First-principles data

When the recoil ejection of SiI from the surface of Si(100)-(2×1), with one H on each dimer atom, then modified (H replaced by I: 0.8 per nm²) (kick along the outward normal to the group SiI as a whole, which has 3 Si-Si bonds to the surface and whose Si lies 2.29 Å below the highest atom, 1.18 nm² cell at 0 K, one trajectory after a recoil of 33.0 eV) is calculated with r²SCAN molecular dynamics, the increase in potential energy at t = 8.33 fs is 0.94 eV, the increase in potential energy at t = 16.8 fs is 2.70 eV, the increase in potential energy at t = 25.36 fs is 4.28 eV, the increase in potential energy at t = 34.02 fs is 5.43 eV, the increase in potential energy at t = 42.8 fs is 6.30 eV and the increase in potential energy at t = 51.72 fs is 7.03 eV.
We ran r²SCAN molecular dynamics on the recoil ejection of HfF from the surface of amorphous HfO2 with 6.7 OH per nm², then modified (OH replaced by F: 6.7 per nm²) (kick along the outward normal to the group HfF as a whole, which has 2 Hf-O and 3 Hf-F bonds to the surface and whose Hf lies 1.90 Å below the highest atom, 1.19 nm² cell at 0 K, one trajectory after a recoil of 16.91 eV) (remark: a learned potential made the glass) and found that its increase in potential energy at t = 173.86 fs is 12.09 eV and its increase in potential energy at t = 222.71 fs is 12.31 eV.
We ran r²SCAN molecular dynamics on one impact of a neutral 5 eV F atom on clean (110)-oriented tungsten surface (perpendicular impact on a slab at 0 K, lateral offsets of 0.87 Å from an uppermost W and 0.84 Å from W lying 2.1 Å below the top, depth positive below the highest host atom) (remark: one trajectory, not a mean) and found that its increase in potential energy at t = 39 fs is -4.65 eV, its increase in potential energy at t = 46 fs is -4.39 eV, its increase in potential energy at t = 75.8 fs is -2.35 eV, its increase in potential energy at t = 106.2 fs is -3.20 eV, its increase in potential energy at t = 138.7 fs is -2.50 eV and its increase in potential energy at t = 177.8 fs is 0.51 eV.
We ran r²SCAN molecular dynamics on the recoil ejection of AlF from the surface of fluorinated α-Al<sub>2</sub>O<sub>3</sub>(0001) (5.1 terminal + 5.1 bridging F nm⁻²) (outward-normal kick to the whole AlF group incl. shared ligands, 5 Al-O and 2 F-Al bonds to the surface, Al 3.24 Å below the highest atom, 1.37 nm² cell, 0 K, one trajectory, 33.07 eV recoil) and found that its increase in potential energy at t = 37.67 fs is 12.45 eV, its increase in potential energy at t = 44.59 fs is 15.11 eV, its increase in potential energy at t = 53.11 fs is 16.62 eV, its increase in potential energy at t = 64.49 fs is 16.52 eV, its increase in potential energy at t = 78.71 fs is 15.84 eV and its increase in potential energy at t = 97.52 fs is 20.40 eV.